Within r²SCAN, the Si_Sn^{×} defect in monoclinic ordered Sn0.5Ge0.25Si0.25O2 [C2] (24-atom supercell, referenced to the pure elements) (remark: doubtful) is found to have a ΔEf of -4.55 eV.
Within LDA, the Te_Mn^{×} defect in rhombohedral Bi2MnTe4 [R-3m] (28-atom supercell, referenced to the pure elements) (remark: doubtful: it includes the strain energy of another functional's geometry) is found to have a ΔEf of 0.76 eV.
A vanadium-on-W substitution (site 1 of 2) in tetragonal ordered Sr0.5Ca0.5WO4 [I-4] (sublattice concentration 1/4) was studied in HSE06, where its calculated widest gap in the density of states around EF equals 3.743 eV, its calculated energy separation between the highest filled and lowest empty states equals 0.741 eV, its M_tot per cell equals 1 μ_B and its maximum site-projected spin moment equals 0.254 μ_B.
Within PBE, CsRbPtCl6 [F-43m] is found to have a ΔHf of -1.30 eV atom⁻¹.